Simulation summary

interstitial H in non-crystalline In-Ta oxide of metal ratio In:Ta = 5:1, 7 sites able to capture electrons sampled, E_F − E_CBM = 0; HSE06 (relaxed in HSE06) (remark: a learned potential made the glass; not checked against measurements; single trapped electrons weren't searched, and may be lower in hybrids); sites stable in the +1 charge state, as a share of all sites 100 %